Formula	Case	Theory	Remark	Position of the +3/+1 level above the valence-band top of orthorhombic Hf0.5Zr0.5O2 [eV]
O vacancy plus H close to the interface between orthorhombic-phase Hf0.5Zr0.5O2(100) and amorphous SiO2	0.3 Å into the orthorhombic Hf0.5Zr0.5O2 from interface 2	HISS	one site in one model; the passivant doesn't stay bonded at the defect; a nearby site is lower; a lower state of another sort isn't counted; includes a wider rearrangement of the stack; its depth differs with its charge; the same calculation in HSE06 missed its lab check	3.45